Computed values

Within DFT-r2SCAN, a neutral C interstitial in Fe5Al2 in R-3m (28-atom cell) is found to have a near-Fermi-level density of states (DOS, window half-width ≈ 0.4 eV) of 0.506 states/eV per atom, a spin polarization near E_F of -28.25 %, a cell spin magnetic moment of 46.86 Bohr magnetons and a highest spin moment of any atom of 2.736 Bohr magnetons.
Within DFT-PBEsol, Al substituting for Co in C15 TaCo2 in Fd-3m (1 in 16) is found to have a near-Fermi-level density of states (DOS, window half-width ≈ 0.4 eV) of 1.331 states/eV per atom, a cell spin magnetic moment of 0.000 Bohr magnetons and a highest spin moment of any atom of 0.000 Bohr magnetons.
Within DFT-HSE06, a neutral In-on-Nb antisite in a sheet of InNbO3 (30-atom cell) (remark: doubtful: differences from other cells or methods may come from unequal k-meshes, smearings or other settings) is found to have a highest spin moment of any atom of 0.126 Bohr magnetons.
Within DFT-PBEsol, NiCu5 in Amm2 is found to have a near-Fermi-level density of states (DOS, window half-width ≈ 0.4 eV) of 0.525 states/eV per atom.